Simulation summary

Formula & Space group & Theory & Remark & Mixing energy relative to GeSiO$_4$ and SnSiO$_4$ in the P321 structure [meV/atom] \\
\hline
ordered Sn$_{0.25}$Ge$_{0.25}$Si$_{0.5}$O$_2$ & P3 & SevenNet-l3i5 (machine-learned potential) & doubtful: the cell and its end members may not have kept one structure & -6.401 \\